fcc Ir(111) / Ti-terminated C49 TiSi2(010) junction, bottom-to-top order, 12:6 surface-cell match, maximum strain 2.1%, 14° twist between close-packed rows of successive crystals by r2SCAN (remark: an idealized interface) → net Bader charge per unit area of the lower Ir -6.4 e/nm², upper-TiSi₂ net Bader charge per unit area 6.4 e/nm²
fcc Ir(111) / Mo-terminated A15 Mo3Si(001) junction, bottom-to-top order, 15:4 surface-cell match, maximum strain 1.1%, 14° twist between close-packed rows of successive crystals by r2SCAN (remark: an idealized interface) → net Bader charge per unit area of the lower Ir -7.8 e/nm², upper-Mo₃Si net Bader charge per unit area 7.8 e/nm²